Simulation summary

Cu₂ScSi₂ (space group Fmmm)
functional: HSE06
V/N: 14.7 Å³ per atom